Computed values

MPB, on r²SCAN with the gap of HSE06 gives Ba₄Zr₃O₁₀ in I4/mmm a least pitch of two waveguides at 633 nm of 1087 nm.
MPB, on r²SCAN with the gap of HSE06 gives NaSi₂N₃ in Cmc2₁ a least pitch of two waveguides at 633 nm of 1189 nm.
MPB, on r²SCAN with the gap of HSE06 predicts that K₄ZnW₃O₁₂ in P1̄ has a least pitch of two waveguides at 633 nm of 1791 nm.
MPB, on r²SCAN gives Ti₃Sn₇O₂₀ in Cmmm (gap: own, wavelength: 633, height: 127) a least pitch of two waveguides at 633 nm of 828 nm.
MPB, on r²SCAN with the gap of HSE06 gives Ba₂LaTaO₆ in C2/m a least pitch of two waveguides at 633 nm of 1077 nm.
MPB, on r²SCAN+rVV10 with the gap of HSE06 gives ordered MgTe₀.₂₅Se₀.₇₅ in R3m a least pitch of two waveguides at 633 nm of 903 nm.
MPB, on r²SCAN with the gap of HSE06 gives ordered Zr₀.₇₅Ti₀.₂₅GeO₃ in Pm a least pitch of two waveguides at 633 nm of 884 nm.
MPB, on r²SCAN with the gap of HSE06 gives Sn₆SiO₈ in P6₃mc a least pitch of two waveguides at 633 nm of 776 nm.
MPB, on r²SCAN with the gap of HSE06 predicts that TaBO4 in I41/amd has a least pitch of two waveguides at 633 nm of 976 nm.
MPB, on r²SCAN+rVV10 with the gap of HSE06 predicts that B1 magnesium monosulfide has a least pitch of two waveguides at 633 nm of 848 nm.